Calculated properties

formula & case & functional & remark & σ(ΔE$_B$) over atoms for Ti 2p (initial state) [eV] \\
\hline
a-HfO$_2$ between two TiN(111) contacts (5.2 extra O/nm²) & mean line of the regular Ti atoms inside the electrode in a stack & PBEsol on r2SCAN geometries & one small model of the interface; the stack has a lower, rebuilt form & 0.04 \\